tetragonal ordered PbZr0.25Ti0.75O3(310) slab [I4mm], terminated by a half layer of O, with Pb2Ti2O2 beneath, from the bulk band edges by r2SCAN -> ionization energy 6.12 eV
monoclinic Y(CN2)F [P21/m], substitutional O impurity at the F site by r2SCAN with HSE06 band edges (remark: further charges may be stable) -> emission width at 300 K (electron capture at charge 0) 0.63 eV